Within r2SCAN molecular dynamics, one impact of a neutral 50 eV Ar atom on fluorinated monoclinic HfO2(-111) at a coverage of 18.3 F nm⁻² (incident along the surface normal, aim point 0.1 Å from the topmost Hf, trajectory 0.54 Å from F (1.8 Å above the top) and 0.10 Å from a top Hf, T = 0 K, depth measured down from the topmost host atom (negative above)) (remark: one trajectory, not a mean) is found to have a depth z of the projectile 27.5 fs into the simulation of -1.84 Å, a depth z of the projectile 38.2 fs into the simulation of -1.54 Å, a depth z of the projectile 70.2 fs into the simulation of -2.36 Å, a depth z of the projectile 100.7 fs into the simulation of -3.44 Å, a depth z of the projectile 121.2 fs into the simulation of -4.18 Å and a depth z of the projectile 152 fs into the simulation of -5.32 Å. Within r2SCAN molecular dynamics, one impact of a neutral 35 eV Ar atom on Mo(110), with half a layer of O in threefold hollows (2×1) (incident along the normal, on a line that passes 0.97 Å from Mo 0.1 Å below the top and 1.70 Å from Mo at the top, slab at 0 K, depths below the host's highest atom, negative above it) (remark: one trajectory, not a mean) is found to have a depth z of the projectile 1 fs into the simulation of -3.99 Å, a depth z of the projectile 6 fs into the simulation of -3.34 Å, a depth z of the projectile 11 fs into the simulation of -2.69 Å, a depth z of the projectile 16 fs into the simulation of -2.04 Å, a depth z of the projectile 21.1 fs into the simulation of -1.42 Å and a depth z of the projectile 25.4 fs into the simulation of -1.00 Å. Within r2SCAN molecular dynamics, one impact of a neutral 25 eV Kr atom on dimerized Si(100) (2×1) with a single H chemisorbed on every dimer atom (incident along the surface normal, aim point 0.1 Å from the topmost Si, trajectory 0.58 Å from H (1.4 Å above the top) and 0.10 Å from a top Si, T = 0 K, depth measured down from the topmost host atom (negative above)) (remark: one trajectory, not a mean) is found to have a depth z of the projectile 1.3 fs into the simulation of -4.45 Å, a depth z of the projectile 9.8 fs into the simulation of -3.80 Å, a depth z of the projectile 18.5 fs into the simulation of -3.15 Å, a depth z of the projectile 26.9 fs into the simulation of -2.53 Å, a depth z of the projectile 36.6 fs into the simulation of -1.87 Å and a depth z of the projectile 46.7 fs into the simulation of -1.27 Å. One impact of a neutral 25 eV Ar atom on a-SiO2 surface with 4.1 Si-CH3 moieties per nm² (impact along the surface normal, b = 0.98 Å relative to H 1.2 Å above the top and b = 1.54 Å relative to H 1.4 Å above the top, slab at 0 K, depths from the host's highest atom, sign negative above it) was studied in r2SCAN molecular dynamics (remark: one trajectory, not a mean; a learned potential made the glass), where its depth z of the projectile 1.2 fs into the simulation equals -3.99 Å, its depth z of the projectile 7.1 fs into the simulation equals -3.35 Å, its depth z of the projectile 13.1 fs into the simulation equals -2.70 Å, its depth z of the projectile 19.4 fs into the simulation equals -2.05 Å, its depth z of the projectile 26.3 fs into the simulation equals -1.44 Å and its depth z of the projectile 34.9 fs into the simulation equals -0.79 Å. One impact of a neutral 50 eV Ar atom on freestanding 1L h-BN (incident at 75° from the normal, on a line that passes 1.75 Å from N at the top and 1.78 Å from B at the top, slab at 0 K, depths below the host's highest atom, negative above it) was studied in r2SCAN molecular dynamics (remark: one trajectory, not a mean), where its depth z of the projectile 0.8 fs into the simulation equals -3.39 Å, its depth z of the projectile 5 fs into the simulation equals -3.22 Å, its depth z of the projectile 9.2 fs into the simulation equals -3.05 Å, its depth z of the projectile 13.4 fs into the simulation equals -2.89 Å, its depth z of the projectile 17.6 fs into the simulation equals -2.72 Å and its depth z of the projectile 21.8 fs into the simulation equals -2.56 Å. One impact of a neutral 50 eV Ar atom on bare Al(100) (incident along the normal, aimed at a point 0.1 Å from the highest Al atom, on a line that passes 0.10 Å from Al at the top and 1.90 Å from Al 2.1 Å below the top, slab at 0 K, depths below the host's highest atom, negative above it) was studied in r2SCAN molecular dynamics (remark: the slab is thin for this impact; one trajectory, not a mean), where its depth z of the projectile 0.8 fs into the simulation equals -3.87 Å, its depth z of the projectile 5 fs into the simulation equals -3.22 Å, its depth z of the projectile 9.2 fs into the simulation equals -2.57 Å, its depth z of the projectile 13.4 fs into the simulation equals -1.92 Å, its depth z of the projectile 18 fs into the simulation equals -1.28 Å and its depth z of the projectile 19.1 fs into the simulation equals -1.16 Å. One impact of a neutral 15 eV Ar atom on GaN(0001) with an Cl to top-Ga ratio of 3:4 (0° incidence, targeted 0.1 Å from the highest atom, which is Cl, passing 0.13 Å from Cl 2.1 Å over the top and 0.40 Å from Ga level with the top, 0 K slab, z positive into the surface from the host's highest atom) was studied in r2SCAN molecular dynamics (remark: one trajectory, not a mean), where its depth z of the projectile 1.3 fs into the simulation equals -5.79 Å, its depth z of the projectile 8.9 fs into the simulation equals -5.14 Å, its depth z of the projectile 16.6 fs into the simulation equals -4.49 Å, its depth z of the projectile 25.1 fs into the simulation equals -3.86 Å, its depth z of the projectile 29.7 fs into the simulation equals -3.63 Å and its depth z of the projectile 54.2 fs into the simulation equals -3.66 Å. Within r2SCAN molecular dynamics, one impact of a neutral 25 eV H atom on restructured a-Si3N4 with NH2 and NH (incidence along the surface normal, impact parameter 1.12 Å with respect to N at 4.2 Å depth and 0.41 Å with respect to Si at 5.2 Å depth, surface temperature 0 K, depth counted downward from the top host atom) (remark: the slab is thin for this impact; one trajectory, not a mean; a learned potential made the glass) is found to have a depth z of the projectile 5.6 fs into the simulation of 2.89 Å, a depth z of the projectile 6.5 fs into the simulation of 3.52 Å, a depth z of the projectile 8.5 fs into the simulation of 4.64 Å, a depth z of the projectile 13.1 fs into the simulation of 4.67 Å, a depth z of the projectile 20 fs into the simulation of 5.81 Å and a depth z of the projectile 26.2 fs into the simulation of 7.59 Å.